Simulation summary

AcFBrI [R3m], 2D sheet, 2 layers
functional: HSE06+D3(BJ)
calculated smallest direct gap: 4.530 eV
hole conductivity effective mass (directional harmonic mean): 0.702 m0